Simulation summary

r²SCAN+D4 predicts that GaSeBr (space group P3m1) has an exfoliation energy per unit area of 13.8 meV Å⁻².